Relaxed structures from a DFT study of Be on Al's site next to Ti on Al's site in AlN (P63mc)

They can include metastable forms and reference structures, such as a clean host or a free molecule. Learned potentials proposed many of the starting structures, and made any amorphous part.

A periodic cell (Al148BeN150Ti, charge +1, net moment 1 μB), relaxed in DD-r2SCAN (23.6% exact exchange):
300
Lattice="15.468 0 0 -7.734 13.3956 0 0 0 14.8518" pbc="T T T"
Al 0.007 1.791 0.001
Al 3.093 1.787 0.001
Al 6.18 1.788 0.004
Al 9.25 1.816 0.009
Al 12.4 1.814 0.01
Al -1.543 4.473 0.002
Al 1.547 4.466 0.001
Al 4.638 4.465 0.001
Al 7.728 4.472 0.002
Al 10.826 4.473 0.002
Al -3.096 7.146 0.001
Al -0.003 7.141 0.005
Al 3.091 7.138 0.004
Al 6.189 7.138 0.002
Al 9.28 7.145 0
Al -4.641 9.822 0.001
Al -1.554 9.82 0.003
Al 1.535 9.787 0.014
Al 4.651 9.783 0.009
Al 7.739 9.819 0.002
Al -6.18 12.503 0.002
Al -3.099 12.503 0.005
Al -0.038 12.512 0.014
Al 6.223 12.512 0.01
N -0.005 1.784 1.892
N 3.096 1.785 1.892
N 6.2 1.772 1.894
N 9.278 1.788 1.889
N 12.362 1.774 1.892
N -1.549 4.466 1.892
N 1.546 4.469 1.892
N 4.64 4.466 1.891
N 7.733 4.465 1.891
N 10.825 4.464 1.892
N -3.095 7.145 1.891
N 6.185 7.145 1.891
N 9.279 7.144 1.891
N 0.004 7.162 1.894
N 3.087 7.164 1.894
N -4.641 9.823 1.891
N -1.549 9.823 1.89
N 4.64 9.822 1.889
N 7.731 9.824 1.892
N 1.544 9.9 1.9
N -6.188 12.502 1.892
N -3.077 12.498 1.894
N 0.064 12.463 1.9
N 3.028 12.466 1.867
N 6.17 12.499 1.892
Be 1.502 11.585 2.063
Al 1.548 0.893 2.477
Al 4.644 0.89 2.476
Al 7.751 0.862 2.476
Al 10.805 0.891 2.479
Al 13.919 0.893 2.482
Al 0 3.574 2.477
Al 3.093 3.573 2.476
Al 6.188 3.567 2.475
Al 9.277 3.577 2.48
Al 12.371 3.575 2.478
Al -1.545 6.259 2.475
Al 1.545 6.258 2.476
Al 4.635 6.256 2.475
Al 7.733 6.251 2.477
Al 10.827 6.253 2.476
Al -3.094 8.931 2.476
Al 6.189 8.926 2.48
Al 9.281 8.93 2.476
Al 0.009 8.963 2.475
Al 3.074 8.962 2.476
Al -4.634 11.609 2.475
Al -1.515 11.603 2.475
Al 4.627 11.592 2.479
Al 7.734 11.607 2.478
N 1.545 0.893 4.366
N 4.639 0.893 4.367
N 7.732 0.895 4.367
N 10.828 0.892 4.361
N 13.918 0.892 4.369
N -0.002 3.572 4.366
N 3.092 3.572 4.366
N 6.186 3.573 4.365
N 9.28 3.569 4.369
N 12.372 3.572 4.366
N -1.55 6.25 4.365
N 1.545 6.252 4.367
N 4.64 6.251 4.365
N 7.733 6.251 4.367
N 10.825 6.251 4.366
N -3.095 8.931 4.367
N -0.004 8.927 4.366
N 3.094 8.929 4.366
N 6.183 8.932 4.369
N 9.278 8.93 4.366
N -4.644 11.609 4.365
N -1.552 11.609 4.366
N 4.639 11.612 4.361
N 7.732 11.609 4.366
N 1.546 11.61 4.608
Al 6.181 1.793 4.949
Al 4.639 4.465 4.949
Al -0.006 7.137 4.949
Al 3.096 7.137 4.949
Al -3.103 12.503 4.949
Al 0.001 1.788 4.952
Al 3.092 1.787 4.951
Al 9.277 1.788 4.957
Al 12.377 1.793 4.953
Al -1.548 4.466 4.95
Al 1.546 4.465 4.951
Al 7.731 4.466 4.951
Al 10.826 4.467 4.952
Al -3.096 7.144 4.951
Al 6.186 7.143 4.951
Al 9.279 7.144 4.951
Al -4.643 9.823 4.951
Al -1.551 9.822 4.953
Al 1.544 9.761 4.968
Al 4.639 9.821 4.957
Al 7.734 9.822 4.952
Al -6.188 12.503 4.95
Al -0.056 12.532 4.968
Al 3.144 12.532 4.976
Al 6.194 12.503 4.953
N -0.002 1.786 6.842
N 3.092 1.786 6.841
N 6.186 1.786 6.84
N 9.281 1.785 6.846
N 12.371 1.785 6.844
N -1.548 4.465 6.841
N 1.545 4.465 6.841
N 4.639 4.465 6.84
N 7.732 4.465 6.842
N 10.826 4.465 6.842
N -3.095 7.144 6.841
N -0.002 7.144 6.84
N 3.093 7.145 6.84
N 6.185 7.144 6.842
N 9.279 7.144 6.842
N -4.642 9.824 6.841
N -1.549 9.823 6.843
N 4.639 9.826 6.846
N 7.732 9.824 6.842
N -6.189 12.503 6.841
N -3.095 12.502 6.84
N 6.184 12.501 6.844
N 1.545 9.82 6.855
N -0.005 12.505 6.855
N 3.097 12.506 6.86
Al 1.546 0.893 7.426
Al 4.638 0.893 7.425
Al 7.73 0.901 7.432
Al 10.826 0.902 7.44
Al 13.922 0.894 7.426
Al -0.001 3.573 7.426
Al 3.092 3.572 7.425
Al 6.184 3.574 7.426
Al 9.279 3.577 7.426
Al 12.374 3.576 7.426
Al 4.639 6.249 7.426
Al -1.549 6.251 7.425
Al 1.545 6.25 7.425
Al 7.733 6.252 7.425
Al 10.826 6.253 7.426
Al -3.098 8.929 7.426
Al -0.01 8.925 7.432
Al 3.098 8.924 7.432
Al 6.189 8.928 7.426
Al 9.28 8.93 7.426
Al -4.643 11.609 7.425
Al -1.557 11.605 7.432
Al 1.544 11.609 7.436
Al 4.646 11.606 7.44
Al 7.736 11.609 7.426
N 1.546 0.893 9.317
N 4.639 0.893 9.317
N 7.731 0.895 9.321
N 10.826 0.894 9.333
N 13.921 0.894 9.319
N -0.001 3.573 9.317
N 3.092 3.572 9.317
N 6.185 3.572 9.317
N 9.279 3.574 9.318
N 12.373 3.573 9.318
N -1.548 6.252 9.317
N 1.545 6.252 9.317
N 4.639 6.251 9.317
N 7.733 6.252 9.317
N 10.826 6.252 9.317
N -3.095 8.93 9.317
N -0.003 8.929 9.32
N 3.093 8.928 9.321
N 6.187 8.93 9.318
N 9.28 8.93 9.317
N -4.642 11.609 9.317
N -1.55 11.609 9.32
N 1.546 11.61 9.33
N 4.639 11.609 9.333
N 7.734 11.609 9.318
Al 0.002 1.788 9.9
Al 3.092 1.787 9.9
Al 6.181 1.789 9.902
Al 9.274 1.793 9.9
Al 12.38 1.792 9.899
Al -1.546 4.467 9.9
Al 1.546 4.465 9.9
Al 4.638 4.465 9.901
Al 7.73 4.467 9.9
Al 10.826 4.468 9.9
Al -3.095 7.144 9.9
Al -0.002 7.141 9.901
Al 3.092 7.139 9.902
Al 6.186 7.142 9.9
Al 9.28 7.145 9.9
Al -4.642 9.823 9.9
Al -1.552 9.822 9.903
Al 1.544 9.815 9.897
Al 4.642 9.815 9.9
Al 7.735 9.822 9.9
Al -6.186 12.503 9.9
Al -3.099 12.504 9.901
Al -0.009 12.505 9.897
Al 3.093 12.503 9.904
Al 6.194 12.506 9.899
N 0 1.787 11.793
N 3.093 1.787 11.792
N 6.185 1.787 11.794
N 9.275 1.79 11.795
N 12.378 1.79 11.794
N -1.547 4.467 11.793
N 1.546 4.466 11.792
N 4.639 4.465 11.793
N 7.731 4.466 11.792
N 10.826 4.466 11.793
N -3.094 7.144 11.792
N -0.001 7.143 11.793
N 3.092 7.143 11.794
N 6.185 7.143 11.792
N 9.279 7.144 11.792
N -4.641 9.824 11.792
N -1.548 9.824 11.794
N 1.545 9.818 11.791
N 4.64 9.818 11.795
N 7.733 9.824 11.793
N -6.187 12.503 11.792
N -3.096 12.504 11.793
N -0.006 12.505 11.791
N 3.093 12.503 11.82
N 6.191 12.505 11.794
Al 10.826 0.914 12.338
Al 1.528 11.6 12.334
Al 4.657 11.599 12.338
Al 1.548 0.894 12.376
Al 4.637 0.894 12.377
Al 7.726 0.896 12.374
Al 13.926 0.897 12.374
Al 0.001 3.574 12.376
Al 3.092 3.572 12.376
Al 6.184 3.574 12.377
Al 9.277 3.582 12.374
Al 12.376 3.581 12.375
Al 1.545 6.249 12.377
Al 4.639 6.249 12.377
Al -1.548 6.253 12.376
Al 7.733 6.252 12.375
Al 10.826 6.254 12.375
Al -3.097 8.929 12.376
Al -0.007 8.925 12.374
Al 3.091 8.924 12.374
Al 6.193 8.924 12.374
Al 9.282 8.929 12.375
Al -4.641 11.609 12.376
Al -1.556 11.608 12.374
Al 7.742 11.607 12.375
N 1.546 0.893 14.268
N 4.64 0.892 14.269
N 7.734 0.891 14.269
N 10.825 0.928 14.259
N 13.919 0.893 14.269
N -0.002 3.573 14.268
N 3.092 3.572 14.268
N 6.186 3.571 14.27
N 9.278 3.581 14.266
N 12.375 3.58 14.268
N -1.548 6.254 14.269
N 1.544 6.253 14.269
N 4.639 6.252 14.27
N 7.734 6.252 14.266
N 10.827 6.253 14.267
N -3.096 8.93 14.267
N -0.005 8.928 14.267
N 3.091 8.933 14.269
N 6.192 8.925 14.266
N 9.281 8.93 14.267
N -4.64 11.609 14.269
N -1.553 11.608 14.267
N 1.516 11.593 14.251
N 4.669 11.592 14.259
N 7.74 11.608 14.268
Ti 3.089 12.501 14.816

A periodic cell (Al148BeN150Ti), relaxed in DD-r2SCAN (23.6% exact exchange):
300
Lattice="15.468 0 0 -7.734 13.3956 0 0 0 14.8518" pbc="T T T"
N 0.008 1.796 1.889
N 3.094 1.787 1.89
N 6.183 1.788 1.891
N 9.271 1.792 1.891
N 12.375 1.789 1.892
N -1.547 4.466 1.89
N 1.547 4.465 1.89
N 4.639 4.463 1.89
N 7.731 4.465 1.889
N 10.825 4.467 1.89
N -3.096 7.145 1.89
N -0.002 7.143 1.89
N 3.089 7.132 1.889
N 6.187 7.136 1.889
N 9.278 7.145 1.89
N -4.643 9.825 1.89
N -1.55 9.824 1.89
N 1.544 9.82 1.892
N 4.631 9.777 1.877
N 7.73 9.825 1.889
N -6.18 12.506 1.889
N -3.095 12.505 1.889
N -0.011 12.507 1.891
N 3.064 12.519 1.873
N 6.222 12.533 1.877
Ti 4.613 11.625 2.373
Al 1.55 0.897 2.474
Al 4.64 0.894 2.474
Al 7.729 0.895 2.471
Al 10.816 0.912 2.451
Al 13.929 0.934 2.475
Al 0.001 3.58 2.474
Al 3.093 3.572 2.474
Al 6.186 3.571 2.474
Al 9.277 3.573 2.47
Al 12.372 3.577 2.47
Al 1.54 6.246 2.474
Al 4.638 6.245 2.474
Al 7.736 6.245 2.473
Al -1.549 6.252 2.473
Al 10.826 6.251 2.473
Al -3.095 8.931 2.473
Al -0.006 8.93 2.47
Al 3.061 8.902 2.475
Al 6.205 8.907 2.474
Al 9.284 8.928 2.473
Al -4.635 11.611 2.473
Al -1.55 11.611 2.47
Al 1.524 11.609 2.451
Al 7.763 11.605 2.475
N 4.637 11.611 4.324
N 1.545 0.894 4.366
N 4.638 0.893 4.366
N 7.731 0.894 4.364
N 10.825 0.898 4.353
N 13.921 0.897 4.361
N -0.002 3.574 4.366
N 3.091 3.573 4.366
N 6.185 3.573 4.366
N 9.279 3.575 4.364
N 12.373 3.575 4.363
N -1.549 6.252 4.365
N 1.544 6.251 4.366
N 4.638 6.252 4.366
N 7.732 6.252 4.365
N 10.825 6.253 4.365
N -3.097 8.931 4.365
N -0.003 8.93 4.363
N 3.09 8.927 4.361
N 6.186 8.93 4.361
N 9.278 8.932 4.365
N -4.643 11.61 4.365
N -1.551 11.609 4.364
N 1.54 11.608 4.353
N 7.734 11.61 4.361
Al 6.185 1.786 4.95
Al 9.276 1.79 4.944
Al 12.369 1.791 4.946
Al 10.825 4.466 4.949
Al -1.55 9.824 4.949
Al 1.54 9.825 4.946
Al 4.637 9.806 4.945
Al -0.006 12.504 4.944
Al 3.07 12.516 4.936
Al 6.2 12.514 4.945
Al 0.002 1.791 4.953
Al 3.093 1.787 4.951
Al -1.55 4.467 4.95
Al 1.545 4.465 4.952
Al 4.639 4.464 4.951
Al 7.732 4.465 4.95
Al -3.096 7.145 4.95
Al -0.004 7.145 4.95
Al 3.09 7.14 4.953
Al 6.186 7.14 4.953
Al 9.28 7.144 4.951
Al -4.641 9.824 4.951
Al 7.735 9.823 4.953
Al -6.184 12.505 4.953
Al -3.095 12.503 4.951
N -0.003 1.785 6.843
N 3.091 1.786 6.842
N 6.186 1.786 6.841
N 9.279 1.786 6.835
N 12.373 1.786 6.836
N -1.549 4.466 6.841
N 1.545 4.466 6.842
N 4.639 4.466 6.842
N 7.732 4.466 6.842
N 10.826 4.465 6.84
N -3.096 7.145 6.841
N -0.002 7.145 6.841
N 3.092 7.147 6.843
N 6.185 7.147 6.842
N 9.278 7.145 6.841
N -4.643 9.824 6.842
N -1.548 9.824 6.84
N 1.546 9.824 6.836
N 4.638 9.828 6.829
N 7.73 9.825 6.841
N -6.191 12.502 6.842
N -3.096 12.502 6.842
N -0.001 12.503 6.835
N 3.094 12.501 6.823
N 6.182 12.502 6.829
Al 1.545 0.894 7.428
Al 4.64 0.893 7.427
Al 7.734 0.892 7.426
Al 10.825 0.893 7.421
Al 13.916 0.894 7.428
Al -0.003 3.573 7.427
Al 3.092 3.572 7.427
Al 6.186 3.572 7.427
Al 9.28 3.57 7.426
Al 12.372 3.571 7.427
Al -1.549 6.252 7.427
Al 1.544 6.252 7.427
Al 4.638 6.251 7.428
Al 7.733 6.251 7.428
Al 10.826 6.251 7.426
Al -3.094 8.931 7.426
Al -0.001 8.932 7.427
Al 3.09 8.933 7.428
Al 6.184 8.932 7.429
Al 9.279 8.931 7.427
Al -4.641 11.61 7.428
Al -1.546 11.611 7.427
Al 1.545 11.61 7.421
Al 4.636 11.611 7.425
Al 7.73 11.611 7.43
N 1.545 0.893 9.317
N 4.639 0.893 9.317
N 7.735 0.892 9.316
N 10.826 0.891 9.307
N 13.917 0.89 9.319
N -0.002 3.572 9.317
N 3.092 3.572 9.317
N 6.186 3.572 9.317
N 9.28 3.569 9.317
N 12.372 3.569 9.317
N -1.548 6.251 9.318
N 1.545 6.253 9.317
N 4.639 6.252 9.317
N 7.732 6.252 9.318
N 10.826 6.251 9.317
N -3.094 8.931 9.317
N 0.001 8.933 9.317
N 3.094 8.935 9.319
N 6.181 8.934 9.32
N 9.278 8.932 9.318
N -4.642 11.61 9.318
N -1.545 11.611 9.317
N 1.548 11.611 9.307
N 4.639 11.61 9.31
N 7.728 11.612 9.32
Al -0.003 1.786 9.901
Al 3.093 1.786 9.902
Al 6.189 1.784 9.902
Al 9.284 1.781 9.908
Al 12.366 1.782 9.908
Al -1.55 4.464 9.903
Al 1.545 4.466 9.901
Al 4.64 4.465 9.902
Al 7.734 4.463 9.903
Al 10.826 4.463 9.903
Al -3.095 7.145 9.902
Al -0.002 7.147 9.903
Al 3.092 7.147 9.901
Al 6.185 7.145 9.903
Al 9.28 7.144 9.902
Al -4.641 9.824 9.903
Al -1.546 9.825 9.903
Al 1.546 9.831 9.908
Al 4.637 9.832 9.915
Al 7.731 9.824 9.904
Al -6.189 12.503 9.903
Al -3.092 12.503 9.903
Al 0.005 12.501 9.908
Al 3.092 12.503 9.905
Al 6.178 12.501 9.915
N -0.001 1.786 11.791
N 3.093 1.786 11.792
N 6.188 1.785 11.791
N 9.286 1.779 11.796
N 12.366 1.781 11.797
N -1.551 4.464 11.794
N 1.545 4.465 11.791
N 4.64 4.465 11.792
N 7.735 4.463 11.793
N 10.826 4.464 11.793
N -3.095 7.145 11.793
N -0.001 7.147 11.794
N 3.092 7.145 11.791
N 6.186 7.146 11.794
N 9.28 7.144 11.793
N -4.641 9.823 11.793
N -1.547 9.824 11.793
N 1.547 9.832 11.797
N 4.637 9.833 11.81
N 7.733 9.824 11.794
N -6.189 12.502 11.794
N -3.091 12.502 11.794
N 0.008 12.501 11.797
N 3.095 12.501 11.78
N 6.176 12.5 11.81
Al 1.546 0.894 12.376
Al 4.642 0.893 12.376
Al 7.737 0.891 12.38
Al 10.825 0.869 12.418
Al 13.916 0.898 12.376
Al -0.002 3.573 12.375
Al 3.093 3.572 12.376
Al 6.188 3.57 12.376
Al 9.282 3.563 12.38
Al 12.37 3.565 12.381
Al 7.734 6.249 12.376
Al 10.827 6.249 12.377
Al -1.548 6.251 12.377
Al 1.544 6.252 12.375
Al 4.638 6.251 12.375
Al -3.092 8.931 12.377
Al 0.003 8.937 12.381
Al 3.086 8.931 12.376
Al 6.184 8.933 12.376
Al 9.28 8.93 12.376
Al -4.639 11.61 12.376
Al -1.538 11.612 12.381
Al 1.566 11.623 12.418
Al 4.614 11.624 12.428
Al 7.73 11.61 12.377
N 10.827 0.832 14.294
N 1.547 0.895 14.267
N 4.64 0.894 14.267
N 7.73 0.895 14.268
N 13.925 0.902 14.265
N 0 3.574 14.266
N 3.092 3.572 14.267
N 6.185 3.571 14.267
N 9.283 3.559 14.27
N 12.371 3.56 14.271
N 1.544 6.25 14.266
N 4.638 6.25 14.267
N 7.733 6.248 14.268
N 10.827 6.249 14.268
N -1.547 6.251 14.268
N -3.092 8.932 14.268
N 0.008 8.939 14.271
N 3.087 8.921 14.265
N 6.182 8.932 14.27
N 9.279 8.931 14.269
N -4.639 11.611 14.268
N -1.535 11.614 14.27
N 1.598 11.64 14.294
N 4.597 11.634 14.327
N 7.729 11.612 14.27
Al 0 1.79 14.847
Al 3.095 1.786 14.85
Al 9.3 1.75 14.845
Al 12.349 1.753 14.843
Al -1.552 4.46 14.849
Al 1.545 4.466 14.849
Al 4.64 4.463 14.85
Al 7.737 4.456 14.848
Al 10.826 4.457 14.849
Al -3.094 7.144 14.85
Al 3.089 7.141 14.847
Al 6.185 7.142 14.846
Al 9.28 7.142 14.849
Al 0.001 7.151 14.848
Al -4.639 9.825 14.849
Al -1.541 9.829 14.849
Al 4.62 9.835 14.806
Al 7.73 9.825 14.845
Al 1.562 9.861 14.843
Al -6.186 12.505 14.847
Al -3.084 12.503 14.848
Al 0.04 12.503 14.845
Be 3.072 12.515 14.805
Al 6.167 12.514 14.806
Al 6.191 1.783 14.85

A periodic cell (Al148BeN150Ti, charge -1, net moment 1 μB), relaxed in DD-r2SCAN (23.6% exact exchange):
300
Lattice="15.468 0 0 -7.734 13.3956 0 0 0 14.8518" pbc="T T T"
Al -0.002 1.79 -0.001
Al 3.093 1.786 0
Al 6.19 1.784 0.001
Al 1.545 4.466 -0.001
Al 4.64 4.465 0
Al 7.738 4.457 -0.001
Al 10.827 4.455 -0.001
Al -3.092 7.143 -0.001
Al 3.089 7.144 -0.001
Al 6.19 7.142 -0.001
Al 9.282 7.141 -0.001
Al -4.638 9.824 -0.001
Al -1.538 9.829 -0.001
Al -6.184 12.501 -0.001
Al -3.085 12.502 -0.001
Be 3.032 12.538 0.008
N 4.648 9.682 1.848
N 2.955 12.582 1.824
N 6.313 12.566 1.848
N 0.015 1.808 1.889
N 3.095 1.788 1.892
N 6.179 1.791 1.892
N 9.257 1.813 1.892
N 12.377 1.785 1.893
N -1.547 4.467 1.892
N 1.546 4.465 1.891
N 4.639 4.463 1.892
N 7.731 4.466 1.891
N 10.827 4.467 1.892
N -3.094 7.144 1.891
N -0.002 7.143 1.892
N 3.082 7.119 1.889
N 6.2 7.12 1.889
N 9.284 7.142 1.892
N -4.637 9.822 1.892
N -1.549 9.823 1.892
N 1.549 9.822 1.893
N 7.738 9.821 1.89
N -6.16 12.503 1.889
N -3.096 12.504 1.891
N -0.036 12.509 1.892
Ti 4.563 11.654 2.233
Al 1.548 0.894 2.472
Al 4.639 0.893 2.474
Al 7.728 0.896 2.47
Al 10.799 0.916 2.452
Al 13.94 0.911 2.472
Al 0.002 3.579 2.477
Al 3.092 3.573 2.474
Al 6.186 3.573 2.474
Al 9.275 3.579 2.474
Al 12.374 3.568 2.47
Al 1.541 6.246 2.477
Al 4.64 6.25 2.472
Al 7.739 6.244 2.476
Al 10.829 6.25 2.474
Al -1.548 6.251 2.474
Al -3.092 8.929 2.474
Al 0.003 8.932 2.47
Al 3.088 8.904 2.472
Al 6.197 8.903 2.475
Al 9.282 8.929 2.474
Al -4.632 11.608 2.476
Al -1.556 11.61 2.474
Al 1.512 11.622 2.452
Al 7.762 11.614 2.475
N 1.546 0.894 4.367
N 4.637 0.893 4.368
N 7.728 0.896 4.365
N 10.819 0.904 4.357
N 13.924 0.901 4.363
N 0 3.575 4.37
N 3.092 3.573 4.367
N 6.185 3.574 4.368
N 9.277 3.579 4.368
N 12.373 3.575 4.365
N 1.544 6.25 4.37
N -1.548 6.252 4.367
N 4.639 6.251 4.367
N 7.734 6.251 4.37
N 10.827 6.252 4.367
N -3.095 8.93 4.367
N -0.003 8.93 4.365
N 3.088 8.924 4.363
N 6.19 8.927 4.367
N 9.281 8.93 4.367
N -4.641 11.609 4.37
N -1.554 11.609 4.368
N 1.533 11.611 4.357
N 4.628 11.616 4.37
N 7.738 11.609 4.367
Al 3.091 1.786 4.949
Al 6.185 1.787 4.949
Al 9.277 1.788 4.945
Al 12.369 1.783 4.94
Al -1.549 4.465 4.95
Al 4.639 4.467 4.949
Al 10.827 4.465 4.949
Al -0.001 7.146 4.95
Al -1.547 9.824 4.949
Al 1.547 9.829 4.94
Al 4.634 9.84 4.924
Al 7.73 9.825 4.949
Al -0.004 12.504 4.945
Al 3.092 12.503 4.928
Al 6.17 12.5 4.924
Al -0.002 1.786 4.951
Al 1.545 4.466 4.952
Al 7.732 4.466 4.952
Al -3.094 7.144 4.95
Al 3.092 7.146 4.951
Al 6.185 7.147 4.951
Al 9.28 7.145 4.951
Al -4.641 9.823 4.951
Al -6.19 12.503 4.951
Al -3.096 12.503 4.952
N -0.001 1.787 6.843
N 3.092 1.787 6.842
N 6.184 1.787 6.842
N 9.277 1.789 6.838
N 12.373 1.786 6.836
N -1.549 4.466 6.842
N 1.545 4.466 6.844
N 4.639 4.466 6.842
N 7.732 4.466 6.844
N 10.826 4.466 6.842
N -3.095 7.145 6.843
N -0.002 7.145 6.842
N 3.092 7.145 6.843
N 6.186 7.144 6.844
N 9.28 7.144 6.843
N -4.641 9.823 6.842
N -1.548 9.824 6.842
N 1.546 9.825 6.836
N 4.639 9.821 6.831
N 7.733 9.824 6.843
N -6.188 12.503 6.844
N -3.095 12.503 6.844
N -0.004 12.504 6.838
N 3.086 12.507 6.83
N 6.188 12.505 6.831
Al 1.545 0.893 7.425
Al 4.639 0.894 7.426
Al 7.734 0.893 7.425
Al 10.825 0.891 7.419
Al 13.917 0.888 7.422
Al -0.003 3.572 7.426
Al 3.092 3.573 7.426
Al 6.186 3.572 7.426
Al 9.28 3.57 7.426
Al 12.373 3.568 7.424
Al -1.548 6.251 7.427
Al 1.545 6.253 7.426
Al 4.639 6.253 7.425
Al 7.733 6.252 7.426
Al 10.827 6.25 7.426
Al -3.093 8.931 7.426
Al 0.002 8.933 7.424
Al 3.095 8.936 7.422
Al 6.18 8.935 7.423
Al 9.278 8.931 7.425
Al -4.642 11.61 7.426
Al -1.546 11.611 7.426
Al 1.547 11.613 7.419
Al 4.637 11.611 7.405
Al 7.726 11.613 7.423
N 1.546 0.894 9.315
N 4.64 0.894 9.317
N 7.734 0.893 9.316
N 10.826 0.891 9.309
N 13.918 0.89 9.318
N -0.002 3.573 9.316
N 3.093 3.572 9.317
N 6.186 3.572 9.317
N 9.28 3.57 9.317
N 12.373 3.57 9.316
N -1.547 6.251 9.318
N 1.545 6.252 9.316
N 4.639 6.251 9.315
N 7.734 6.251 9.317
N 10.827 6.25 9.317
N -3.093 8.93 9.317
N 0.001 8.932 9.316
N 3.094 8.935 9.318
N 6.182 8.933 9.319
N 9.281 8.93 9.315
N -4.641 11.609 9.317
N -1.546 11.61 9.317
N 1.547 11.612 9.309
N 4.639 11.61 9.302
N 7.729 11.612 9.319
Al -0.004 1.784 9.899
Al 3.093 1.786 9.902
Al 6.189 1.785 9.902
Al 9.284 1.781 9.906
Al 12.367 1.781 9.905
Al -1.55 4.463 9.903
Al 1.545 4.466 9.9
Al 4.64 4.466 9.902
Al 7.735 4.463 9.902
Al 10.827 4.462 9.903
Al -3.094 7.144 9.903
Al 0 7.148 9.903
Al 3.093 7.148 9.899
Al 6.185 7.146 9.899
Al 9.28 7.144 9.902
Al -4.641 9.823 9.902
Al -1.545 9.825 9.903
Al 1.547 9.832 9.905
Al 4.637 9.837 9.913
Al 7.732 9.824 9.898
Al -6.19 12.503 9.899
Al -3.092 12.502 9.902
Al 0.006 12.502 9.906
Al 3.097 12.5 9.905
Al 6.174 12.498 9.913
N 0 1.786 11.787
N 3.093 1.786 11.792
N 6.187 1.786 11.792
N 9.284 1.78 11.793
N 12.367 1.782 11.792
N -1.55 4.464 11.793
N 1.546 4.465 11.79
N 4.64 4.465 11.792
N 7.735 4.463 11.792
N 10.827 4.464 11.792
N -3.094 7.144 11.793
N -0.001 7.147 11.793
N 3.093 7.143 11.787
N 6.187 7.143 11.788
N 9.282 7.143 11.792
N -4.639 9.823 11.792
N -1.546 9.824 11.792
N 1.546 9.832 11.792
N 4.638 9.838 11.811
N 7.737 9.821 11.785
N -6.186 12.503 11.788
N -3.091 12.502 11.792
N 0.006 12.503 11.793
N 3.1 12.499 11.785
N 6.173 12.497 11.811
Al 1.544 0.892 12.376
Al 4.642 0.893 12.378
Al 7.738 0.891 12.382
Al 10.825 0.869 12.417
Al 13.916 0.896 12.374
Al -0.002 3.571 12.375
Al 3.093 3.572 12.377
Al 6.188 3.571 12.378
Al 9.283 3.562 12.381
Al 12.371 3.562 12.383
Al 7.734 6.249 12.376
Al 10.828 6.248 12.378
Al -1.546 6.251 12.379
Al 1.546 6.253 12.375
Al 4.639 6.253 12.376
Al -3.091 8.932 12.378
Al 0.006 8.938 12.383
Al 3.088 8.933 12.374
Al 6.187 8.933 12.372
Al 9.281 8.93 12.377
Al -4.639 11.61 12.376
Al -1.538 11.612 12.381
Al 1.566 11.623 12.417
Al 7.731 11.608 12.372
Al 4.615 11.624 12.463
N 10.821 0.848 14.284
N 1.547 0.894 14.267
N 4.639 0.894 14.268
N 7.728 0.896 14.268
N 13.927 0.909 14.253
N 0.001 3.575 14.264
N 3.093 3.572 14.267
N 6.185 3.572 14.268
N 9.282 3.563 14.268
N 12.372 3.561 14.272
N 1.544 6.248 14.264
N 7.737 6.246 14.265
N 10.829 6.247 14.269
N -1.546 6.25 14.269
N 4.64 6.25 14.267
N -3.09 8.93 14.269
N 0.008 8.938 14.272
N 3.083 8.917 14.253
N 6.197 8.922 14.254
N 9.284 8.928 14.267
N -4.634 11.609 14.265
N -1.539 11.613 14.268
N 1.583 11.637 14.284
N 7.746 11.605 14.254
N 4.609 11.627 14.373
Al 12.349 1.747 14.847
Al 9.299 1.755 14.849
Al 4.629 9.806 14.83
Al 7.731 9.825 14.848
Al 1.568 9.864 14.847
Al 0.035 12.502 14.849
Al 6.196 12.521 14.83
Al -1.551 4.458 14.85
Al 0.004 7.151 14.85
